largely disordered CdZr on an a-Al2O3 substrate, with 7 O/nm² at the interface; r2SCAN (remark: a learned potential made the glass; this method failed its lab check); effective workfunction Φ_eff 3.831 eV
P63/mmc MoS2(0001) on P63/mmc SrIn2P2(0001); r2SCAN+rVV10; work of separation (WoS) 0.61 J/m^2; shortest film–substrate distance 2.73 Å; interfacial dipole energy 0.65 eV
titanium monosilicide deposited on gallium phosphide (110); r2SCAN; interfacial energy 1.15 J/m^2
zirconia(111) [Fm-3m]/tungsten disulfide (0001) [P6_3/mmc] stack; r2SCAN+rVV10; work of separation (WoS) 0.36 J/m^2; shortest film–substrate distance 3.06 Å; interfacial dipole energy 0.07 eV
Nb3Au(100) [Pm-3n]/Ti2AlC(0001) [P6_3/mmc] stack; r2SCAN+rVV10; work of separation (WoS) 4.62 J/m^2; shortest film–substrate distance 2.72 Å; ΔΦ (Nb3Au relative to Ti2AlC) -0.23 eV
P21/m ZrTe3(001) on Pnma Sb2Se3(100); r2SCAN+rVV10 (remark: this method failed a lab check: work of separation); work of separation (WoS) 0.27 J/m^2
P63/mmc NiSb(10-11) on P63/mmc Ta4AlC3(0001); r2SCAN+rVV10; work of separation (WoS) 3.61 J/m^2; shortest film–substrate distance 2.39 Å; ΔΦ (NiSb relative to Ta4AlC3) -0.56 eV
Amm2 BaTiO3(010) on Pnma GdScO3(001); r2SCAN+rVV10 with HSE06 band edges (remark: 4f levels left out); valence band offset E_v(BaTiO3) − E_v(GdScO3) -0.52 eV; conduction band offset E_c(BaTiO3) − E_c(GdScO3) -3.29 eV
MgAg(110) [Pm-3m] contact on niobium pentoxide (001) [C2/c]; r2SCAN+rVV10 with HSE06 band edges (remark: this method failed a lab check: a barrier's change between two metals on one substrate); barrier height Φ_Bn 0.26 eV; barrier height Φ_Bp 3.84 eV
potassium hydride (100) [Fm-3m]/titanium dioxide (100) [P4_2/mnm] heterojunction; r2SCAN+rVV10 with HSE06 band edges; valence band offset E_v(KH) − E_v(TiO2) 2.43 eV; conduction band offset E_c(KH) − E_c(TiO2) 3.56 eV
Cu3Au(111)/δ-MoN-type molybdenum mononitride (10−10) interface; r2SCAN+rVV10; interfacial cleavage energy 2.19 J/m^2; metal–substrate work of adhesion W_a (not exceeding 2σ_metal) 2.19 J/m^2; angle of contact 70 °; interfacial distance 1.82 Å
palladium monogermanide deposited on gallium nitride (0001); r2SCAN; interfacial energy 1.47 J/m^2